{"formula": "B2CdO6Pb", "sg": "R-3", "case": "+2.4% (10-10) biaxial strain", "xc": "r²SCAN", "remark": "without LO-TO splitting", "highest phonon wavenumber at q = 0 (without LO–TO splitting) [cm⁻¹]": 1214}